DFT results

We ran rSCAN on the (100) surface plane of Te₅Se [P2, no. 3] (17.4 Å thick film) and found that its CBM depth below vacuum is 4.75 eV.
We ran revPBE on the (100) surface plane of CdMg₂O₃ [C2/m, no. 12] (13.2 Å thick film) and found that its CBM depth below vacuum is 2.53 eV.
When the (111) surface plane of Si (slab thickness 15.7 Å, H-passivated) is calculated with DFT-PBEsol, the CBM depth below vacuum is 3.92 eV.
When a two-dimensional structure of ordered GaSe₀.₅S₀.₅ [P3m1, no. 156] (number of layers: 2) is calculated with HSE06@PBE, the CBM depth below vacuum is 3.46 eV.
We ran DFT-PBE on the (10-10) surface plane of wurtzite MgTe (11.9 Å thick film) and found that its CBM depth below vacuum is 3.18 eV.
When the (10-11) surface plane of SnLi₂N₂ [P-3m1, no. 164] (5.0 Å thick film) is calculated with DFT-PBEsol, the CBM depth below vacuum is 2.04 eV.
When a two-dimensional structure of BiSnSbTe₄ [R3m, no. 160] (number of layers: 2) is calculated with rev-vdW-DF2 (remark: doubtful), the CBM depth below vacuum is 4.53 eV.
When a (11-20) film of MgZnSe2 (about 8 Å thick ({110} on the underlying cubic axes)) is calculated with PBE+D3, the CBM depth below vacuum is 3.71 eV.
When a two-dimensional structure of yellow TlI (number of layers: 2) is calculated with rev-vdW-DF2, the CBM depth below vacuum is 2.99 eV. In the lab, TlI (Cmcm) shows an electron affinity of 3 eV.
When the (001) surface of AlTaO4 [P2/c] (9.8 Å film) is calculated with HSE06@PBE, the CBM depth below vacuum is 3.15 eV.
When the (10-10) surface plane of Li₂HCl [R-3m, no. 166] (6.7 Å thick film) is calculated with DFT (r2SCAN), the CBM depth below vacuum is 1.42 eV.
We ran DFT-PBE on the (010) surface plane of GeSi₂N₄ [P2₁/m, no. 11] (6.0 Å thick film) and found that its CBM depth below vacuum is 4.48 eV.
When a two-dimensional structure of SnPbO₂ [P4mm, no. 99] (number of layers: 2) is calculated with DFT (LDA) (remark: doubtful), the CBM depth below vacuum is 4.45 eV.
We ran HSE06@PBE on the (0001) surface plane of alpha-Ga₂O₃ [R-3c, no. 167] (9.0 Å thick film) and found that its CBM depth below vacuum is 3.61 eV. As measured, Ga2O3 (β) has an electron affinity of 4 eV (bulk).
When the (010) surface of In2GaSb2As [Cm] (9.0 Å film) is calculated with DFT-PBE, the CBM depth below vacuum is 3.90 eV.
When a two-dimensional structure of ordered Hf₀.₅Zr₀.₅S₂ [C2/m, no. 12] (layer count 1) is calculated with DFT (LDA), the CBM depth below vacuum is 5.60 eV.
When the (11-20) surface plane of ordered Mg₀.₅Cd₀.₂₅Zn₀.₂₅O [R3m, no. 160] (7.8 Å thick film) is calculated with hybrid DFT (HSE06), the CBM depth below vacuum is 4.20 eV.
We ran DFT (r2SCAN) on a two-dimensional structure of BiSbSe₃ [R3m, no. 160] (number of layers: 3) (remark: doubtful) and found that its CBM depth below vacuum is 4.90 eV.
When the (11-20) surface plane of rhombohedral Al₄C₃ (8.3 Å thick film) is calculated with PBE+D3(BJ), the CBM depth below vacuum is 3.78 eV.
We ran DFT-PBE on the (110) surface plane of SiO₂ [I-4, no. 82] (12.5 Å thick film) and found that its CBM depth below vacuum is 4.40 eV. Experiment gives SiO2 (phase not stated) an electron affinity of 0.9 eV.
When a two-dimensional structure of WSTe [R3m, no. 160] (number of layers: 2) is calculated with DFT (LDA) (remark: doubtful), the CBM depth below vacuum is 5.88 eV.
We ran TPSS on the (110) surface plane of Li₃Sb [Fm-3m, no. 225] (4.6 Å thick film) and found that its CBM depth below vacuum is 2.73 eV. In the lab, Li3Sb (hexagonal, P63/mmc) shows an electron affinity of 2.9 eV (n-type photocathode).
We ran HSE06@PBE on the (110) surface plane of thortveitite-type In₂Si₂O₇ (15.6 Å thick film) and found that its CBM depth below vacuum is 4.53 eV.
When the (100) surface plane of monoclinic GaInO₃ [C2/m, no. 12] (19.0 Å thick film) is calculated with SCAN, the CBM depth below vacuum is 4.70 eV.
When a two-dimensional structure of ordered Hf₀.₅Ti₀.₅GeTe₄ [Cm, no. 8] (number of layers: 2) is calculated with r²SCAN+rVV10, the CBM depth below vacuum is 4.34 eV.
We ran DFT (LDA) on the (11-20) surface plane of ordered GaP₀.₅As₀.₅ [P3m1, no. 156] (7.8 Å thick film) and found that its CBM depth below vacuum is 3.96 eV.
We ran PBE0@PBE on the (110) surface plane of Si₂N₂O [Cmc2₁, no. 36] (18.8 Å thick film) and found that its CBM depth below vacuum is 2.06 eV.
When the (110) surface plane of AgLiF₂ [I-42d, no. 122] (3.7 Å thick film) is calculated with DFT-PBE, the CBM depth below vacuum is 3.47 eV.
When the (11-20) surface plane of α-AlH₃ (8.8 Å thick film) is calculated with hybrid DFT (HSE06), the CBM depth below vacuum is 3.97 eV.
When a two-dimensional structure of AlBiS₃ [P3m1, no. 156] (number of layers: 2) is calculated with PBE+D3(BJ) (remark: doubtful), the CBM depth below vacuum is 3.69 eV.
We ran hybrid DFT (HSE06) on the (110) surface plane of GeS₂-II (9.8 Å thick film) and found that its CBM depth below vacuum is 4.29 eV.
We ran DFT-PBE on the (0001) surface plane of ordered Si₀.₅Sn₀.₅ [P-6m2, no. 187] (slab thickness 14.1 Å, H-passivated) and found that its CBM depth below vacuum is 4.22 eV.